DFT results

crystal; space group; case; functional; mean width of the phonons, as a share of their frequency, at 300 K by the Boltzmann equation in r2SCAN [%]; share of the lattice thermal conductivity that is tunnelling between modes at 300 K by the Boltzmann equation in r2SCAN [%]
Be5PtTe6; P42/mmc; temperature: 300; Boltzmann equation in r2SCAN; 0.29; 0.92
Mg₄VS₅; I4/m, #87; temperature: 300, grain: 20; Boltzmann equation in r2SCAN+rVV10; 1.06; 3.88